- platinum nickel germanide (PtNi₃Ge₄) in Pm: r²SCAN mean distance from Ni to its 10 nearest neighbours 2.598 Å